Calculated properties

| Compound | Symmetry | System | Theory | Remark | Result |
|---|---|---|---|---|---|
| HfSSe | - | sheet | LDA | - | harmonic mean of the directional hole effective masses 0.185 m0; average in-plane Young's modulus of the sheet 76.88 N/m |
| FeSi-type SnRh | - | -1% uniaxial strain along [110] | r2SCAN | doubtful | average DOS within approximately ±0.2 eV of the Fermi level 0.228 states/eV per atom |
| In6SbAs5 | P3m1 | -1% uniaxial strain along [0001] | PET-MAD-S 1.6+D3(BJ) (machine-learned potential) | - | volume 28.8 Å³/atom |
| monoclinic SnGe7SSe7 | Pm | +1.5% uniaxial strain along [001] | rVV10 | - | volume 25.4 Å³/atom |
| cubic Al4Sb3P | P-43m | -1% biaxial strain in the (001) plane | PW91 | - | calculated minimum direct energy gap 0.909 eV |
| Cs4PdNiAs4 | C2/m | - | PBEsol | - | volume 31.9 Å³/atom |
| hexagonal PdTiGe | P-62m | - | LDA | - | average DOS within approximately ±0.2 eV of the Fermi level 0.481 states/eV per atom |
| SnPtSe4 | - | sheet, +1.2% biaxial strain in its plane | PBE | - | conduction band minimum below the vacuum level 4.62 eV |